DFT results

## CuGaHf4(101) surface (P4/mcc), 4.0-Å-thick slab
optB88-vdW results
DOS within ~0.2 eV of E_F: 1.058 states/eV per atom

## Al2MoW(110) surface (P4mm), 9.1-Å-thick slab
HSE03+SOC results
DOS within ~0.2 eV of E_F: 0.388 states/eV per atom

## CS2Se3Y6(010) surface (C2/m), 11.6-Å-thick slab
r²SCAN results
DOS within ~0.2 eV of E_F: 0.580 states/eV per atom

## Pd4Si2Sr(001) surface (P4_2/mnm), 3.8-Å-thick slab
HSE results
remark: doubtful
DOS within ~0.2 eV of E_F: 0.486 states/eV per atom

## NbW2S3Te3 (Cm), sheet, 2 layers
TASK results
DOS within ~0.2 eV of E_F: 0.373 states/eV per atom

## PdTa5 (P4/mmm)
HISS results
DOS within ~0.2 eV of E_F: 0.739 states/eV per atom

## AuY, film, in (100) orientation,, slab thickness of about 11 Å
BEEF-vdW results
DOS within ~0.2 eV of E_F: 0.776 states/eV per atom

## YCu4Zn2 (I4/mmm)
GGA-PBEsol results
DOS within ~0.2 eV of E_F: 0.467 states/eV per atom
Voigt–Reuss–Hill shear modulus: 42.09 GPa
Young's modulus E in the Hill approximation: 112.8 GPa
C11: 174.5 GPa
C12: 108.2 GPa
C13: 68.40 GPa

## Al6Cu7(10-11) surface (R-3m), 4.1-Å-thick slab
r²SCAN results
DOS within ~0.2 eV of E_F: 0.440 states/eV per atom

## Fe3Co2Pt4Ni (Pmm2), (110) surface, 8.6 Å film
HSE12s results
DOS within ~0.2 eV of E_F: 0.298 states/eV per atom
spin polarization near the Fermi level: -24.75 %
maximum site-projected spin moment: 3.636 μ_B

## Nb3MoRu2 (Cmmm)
HSE results
DOS within ~0.2 eV of E_F: 0.414 states/eV per atom

## titanium trialuminide, film, in (111) orientation,, thickness ~11 Å, Co replacing the outermost Al atoms
BEEF-vdW results
DOS within ~0.2 eV of E_F: 0.883 states/eV per atom

## Al4Ni3Rh (P4/mmm)
WC results
DOS within ~0.2 eV of E_F: 0.369 states/eV per atom

## NpTe (Fm-3m), (110) surface, 6.5 Å film
r²SCAN results
DOS within ~0.2 eV of E_F: 0.788 states/eV per atom
spin polarization near the Fermi level: 60.53 %
maximum site-projected spin moment: 4.403 μ_B

## Ca2Cu4Ga2La (C2/m)
vdW-DF-C09 results
DOS within ~0.2 eV of E_F: 0.608 states/eV per atom

## Co6TaTi5, film, in (010) orientation,, ~12 Å thick ({110} of the parent cubic lattice), outermost Co replaced by Pt
r²SCAN results
DOS within ~0.2 eV of E_F: 0.656 states/eV per atom
spin polarization near the Fermi level: 59.38 %
maximum site-projected spin moment: 1.475 μ_B